Calculated properties

[TASK on r2SCAN+rVV10 geometries] shorted metal-ferroelectric-metal structure of Pca2_1 Hf0.5Zr0.5O2(001) with Mo(110) as top and bottom electrodes, 8 cation planes thick, ordered alloy, bcc Mo strained to fit the film, abrupt single-domain model, polarization counted from cubic fluorite, with Hf in place of all the outermost cations at its top interface, polarized toward the top interface (remark: the same calculation in HSE06 missed its lab check): n-type Schottky barrier with polarisation pointing away from the interface = 1.87 eV, n-type Schottky barrier with polarisation pointing towards the interface = 1.83 eV, Φp (P pointing away from the interface) = 3.46 eV, hole barrier Φh at the interface with positive bound polarization charge = 3.50 eV